Simulation summary

PET-OMat-S (machine-learned potential) predicts that tetragonal NiLi3 (P4/mmm, no. 123) has a lowest optical-branch frequency at the BZ center (negative for an imaginary mode) of 104.0 cm⁻¹. BEEF-vdW gives NbPt (P4/mmm) a lowest optical-branch frequency at the BZ center (negative for an imaginary mode) of 135.4 cm⁻¹. PET-OMat-S (machine-learned potential) gives rhombohedral SnB2TiS6 (R-3, no. 148) (+1% (0001) biaxial strain, out-of-plane dimension fixed) a lowest optical-branch frequency at the BZ center (negative for an imaginary mode) of 26.78 cm⁻¹. r2SCAN meta-GGA predicts that Ba3SrSi2S8 (C2) has a lowest optical-branch frequency at the BZ center (negative for an imaginary mode) of 48.48 cm⁻¹, a direction-averaged optical dielectric constant of 4.310 and a static refractive index n(0) averaged over directions of 2.076.